DFT results

[HSE] B5N2As3 (Imm2): theoretical band-gap energy = 0.74 eV
[GGA-PBEsol] Zn3In3AsP2Te3 (Cm): E_f = -0.30 eV per atom